First-principles data

crystal; case; method; remark; result
glassy Ga2O3; "Ga atom (bonded to 5 O; 3.41 Å from the defect) at interstitial H (charge -1; as H on metal; nearest metals Ga at 1.5 Å, Ga at 2.9 Å, Ga at 2.9 Å, Ga at 3.0 Å and Ga at 3.3 Å)"; LAK on r²SCAN geometries; "such values missed their lab check; a learned potential made the glass; usually not the lowest form at this charge"; nuclear quadrupole coupling constant C_Q of ⁷¹Ga 12.9 MHz
gas-phase ion-pair formation e⁻ + GeH2(NH2) → GeH2⁺ (as loosely held pieces) + NH2⁻ + e⁻; -; B2GP-PLYP-D3(BJ)//ωB97X-D3(BJ); not checked against measurements; thermochemical threshold at 0 K 10.67 eV
polar orthorhombic (Pca21) Hf0.5Zr0.5O2 with Bi on 18.8% of the cation sites and compensating vacancies on 4.69% of the O sites; stress-free, one quasi-random Hf13Zr13Bi6O61 cell, uniform polarization reversal with oxygen crossing the cation planes, through Pbcm; r²SCAN+rVV10; -; "volume per cation at the transition state 34.38 Å^3; calculated energy band gap (at the transition state) 2.51 eV"
reaction Ru(tmm)(CO)2* → Ru(tmm)(CO)* + CO* on Ru/Si-terminated CsCl-type RuSi(110); tmm: trimethylenemethane; rev-vdW-DF2; this method puts whole depositions too far uphill; ΔEr (each adsorbed species calculated separately) -0.31 eV
melt-quenched amorphous InGaZnO4 (quench rate 270 K/ps); "In atom (neighbours O at 2.07, 2.09, 2.15, 2.26 and 2.27 Å; nearest metal Zn at 3.09 Å; 5.61 Å from the defect) at an O vacancy (charge +1; the missing O was bonded to 2 In and 1 Ga; nearest metals In at 2.0 Å, In at 2.1 Å, Ga at 2.3 Å, Ga at 3.5 Å and In at 3.8 Å)"; LAK on r²SCAN geometries; "not checked against measurements; a learned potential made the glass; the isotropic part lacks core polarization; this form is never the stable one in HSE06"; "isotropic hyperfine parameter a for In-115 46.4 MHz; smallest-magnitude principal value of the ¹¹⁵In hyperfine tensor 44.2 MHz; second-strongest principal hyperfine coupling to the indium-115 nucleus 44.7 MHz; A_max(¹¹⁵In) (hyperfine principal value of largest magnitude) 50.1 MHz"
CH2CHCH2O(ads) on CO-precovered Rh(111) with a CO areal density of 5.7 × 10^14 cm⁻²; 1.57 nm² surface supercell; RPBE//rev-vdW-DF2; "the same calculation in rev-vdW-DF2 missed its lab check on clean surfaces; the clean surface's cell may differ in width"; change in adsorbate binding energy from the clean surface (positive = weakened, negative = strengthened) -0.03 eV
cleavage of hydrogen from surface-bound PH2, with PH and H both staying adsorbed, on NiSi2(111) terminated by silicon; -; harmonic transition-state theory on rev-vdW-DF2; this method missed its lab check on barriers; "log10 of the forward rate coefficient in s⁻¹ at 200 °C 4.5; log10 of the forward rate coefficient in s⁻¹ at 300 °C 5.9; log10 of the forward rate coefficient in s⁻¹ at 400 °C 6.8; log10 of the site-normalized backward rate constant in s⁻¹ at unit coverages, 300 °C 5.0"
the reaction CHC* → C2* + H* on Cu(111); -; rev-vdW-DF2; this method missed its lab check; forward activation barrier from the adsorbed reactant 1.45 eV
InP; palladium dopant on an indium site; r²SCAN+rVV10; this charge state isn't settled; "Q_Bader(Pd), q = +1 0.01 e; Q_Bader(Pd), q = -1 -0.01 e"
the gas-phase dissociative ionization e⁻ + Ir(iPr-amd) → Ir + iPr-amd⁺ (rearranged) + 2 e⁻; iPr-amd: N,N'-diisopropylacetamidinato; PBE0-D3(BJ)//ωB97X-D3(BJ); "not checked against measurements; includes a large, rough spin-orbit shift"; thermochemical threshold at 0 K 8.66 eV
Al(C2H5)3 adsorbed on Al-terminated θ-CuAl2(001) precovered with 2.2 acac per nm²; 1.83 nm² cell, acac: acetylacetonate; rev-vdW-DF2; "the surface itself rearranges; the layer rearranges into a higher form than its reference, and a lower one may exist; the layer has a lower arrangement that the search missed"; "net Bader charge of the adsorbate -0.02 e; work function change upon adsorption, ΔΦ 0.39 eV; ω_max of the adsorbate (harmonic) 2978 cm⁻¹"
OH-terminated α-cristobalite SiO2(101) with 4.9 single Si-OH groups per nm²; "band of the umbrella of CH3 bonded to O (mixed with the antisymmetric deformation of CH3 bonded to O; 3 modes per cell) at the reacting site after the step O-H* + Si(nPr)(OMe)3 → O-Si(nPr)(OMe)2* + MeOH, 1.6 nm² supercell"; r²SCAN+rVV10; "such values missed their lab check in r2SCAN+rVV10; the product may have lower forms"; "harmonic vibrational frequency of the band's lowest mode 1471 cm⁻¹; maximum harmonic wavenumber among the band's modes 1482 cm⁻¹"